Calculated properties

## ordered W0.5Mo0.5Te2 (space group P-3m1)
HSEsol results
calculated widest gap in the density of states around EF: 1.135 eV
calculated energy gap between occupied and unoccupied states: 1.135 eV

## ordered Sn0.5Si0.5C (space group P63mc)
PBE results
calculated widest gap in the density of states around EF: 1.131 eV
calculated energy gap between occupied and unoccupied states: 1.131 eV

## CdCl2, sheet, under +0.8% of biaxial strain in its plane
PBEsol results
calculated widest gap in the density of states around EF: 3.958 eV
calculated energy gap between occupied and unoccupied states: 3.958 eV

## antimony sulfide bromide (space group Pnma)
HSE06@PBE results
calculated widest gap in the density of states around EF: 2.322 eV
calculated energy gap between occupied and unoccupied states: 2.322 eV
experiment: optical gap = 2.2 eV (approximate, light absorption)

## Cd2HgS2Se (space group P3m1), neutral Hg-on-Cd antisite (next to 3 S and 1 Se), 24-atom cell
HSE06 results
calculated widest gap in the density of states around EF: 0.970 eV
calculated energy gap between occupied and unoccupied states: 0.970 eV

## lithium metaaluminate (space group P41212), Na on the Li site (Na(Li)), 1 in every 8 substituted
HSE06 results
calculated widest gap in the density of states around EF: 6.125 eV
calculated energy gap between occupied and unoccupied states: 6.125 eV

## ordered Ga0.5Al0.5N (space group P4/mmm), ε_biaxial = +0.8%, strain plane (001)
PBEsol results
calculated widest gap in the density of states around EF: 1.000 eV
calculated energy gap between occupied and unoccupied states: 1.000 eV

## ZnNi3O4 (space group R-3m), Ga substituting for Ni, 1 in 12
PBEsol results
remark: doubtful: the moment doesn't fit the electron count, so bands are partly filled on this k-mesh
calculated widest gap in the density of states around EF: 0.635 eV
calculated energy gap between occupied and unoccupied states: 0.000 eV

## GaAlAs2 (space group Pmc21), neutral Al vacancy, 32-atom cell
PBE+D3(BJ) results
calculated widest gap in the density of states around EF: 0.666 eV
calculated energy gap between occupied and unoccupied states: 0.000 eV

## TaSbV2O10 (space group P4), neutral Sb-on-V antisite, 28-atom cell
HSE06 results
calculated widest gap in the density of states around EF: 3.403 eV
calculated energy gap between occupied and unoccupied states: 3.403 eV

## bismuth oxyselenide (space group I4/mmm)
PBE results
calculated widest gap in the density of states around EF: 0.403 eV
calculated energy gap between occupied and unoccupied states: 0.403 eV

## Bi1 Sb3 Se1 Te5 (space group Cm), neutral antisite Se on the Te sublattice (Se(Te)) (site 2 of 5), 30 atoms per supercell
r2SCAN0 results
calculated widest gap in the density of states around EF: 0.981 eV
calculated energy gap between occupied and unoccupied states: 0.981 eV